Computed values

| Formula | System | Functional | Remark | Quadrupole coupling C_Q of ¹¹⁵In [MHz] |
|---|---|---|---|---|
| indium zinc oxide (amorphous, 5 In per 1 Zn) | In atom (bonded to 5 O; 3.44 Å from the defect) at interstitial H (charge -1; as H on metal; nearest metals Zn at 1.7 Å, In at 2.0 Å, Zn at 2.5 Å, Zn at 3.2 Å and In at 3.3 Å) | LAK on r2SCAN geometries | such values missed their lab check, which had only other elements; a learned potential made the glass; usually not the lowest form at this charge | 191 |